Calculated properties

1. Al3GaTeSe2S (Pm): rev-vdW-DF2 (remark: doubtful: it includes the strain energy of another functional's geometry) E_mix (ref. Ga4TeSe2S and Al4TeSe2S, both Pm) -15.93 meV atom⁻¹